DFT results

Q: What does HSE03 give for Sc3Ga2N5 (space group I4/mmm)?
A: The computed smallest direct gap is 1.371 eV.

Q: What does HSE06@PBE give for MgCdSn2O6 (space group Pmn2_1)?
A: The computed smallest direct gap is 3.172 eV.